First-principles data

| Compound | Space group | Theory | Calculated energy band gap [eV] |
|---|---|---|---|
| aluminum tetraoxycarbide | Cmc21 | hybrid DFT (HSE06) | 5.19 |